[WC] CuPdZr2 in P4/mmm, No. 123: calculated band gap = 0.00 eV
[r²SCAN] LaRuN2 in P3121: density of states within about 0.4 eV of the Fermi level = 0.589 states/eV per atom
[RPA@PBEsol] Ni2FeTa in P4/mmm, No. 123 (remark: doubtful: it includes the strain energy of another functional's geometry): formation energy = -0.18 eV per atom
[GGA-PBEsol] GaNa4Cl5 in C2/m, No. 12, -1% biaxial strain in the (001) plane: calculated smallest direct gap = 3.834 eV
[r²SCAN] Ni3Pt2Fe in Pmmm, No. 47, at 4 GPa (remark: doubtful: two programs disagree under PBEsol): lattice constant b = 3.496 Å
[GGA-PBEsol] Zn3Pb3SeTe5 in P3m1, No. 156, on the lattice of Cd3Zn3SeTe5: density of states within about 0.4 eV of the Fermi level = 0.153 states/eV per atom
[r²SCAN] Mg2PbCdO4 in Pmm2, No. 25: median energy of the optical transitions = 6.119 eV
[GGA-PBEsol] CdSc2CSn in P4/mmm: lowest optical phonon at the zone centre (negative if imaginary) = 68.81 cm⁻¹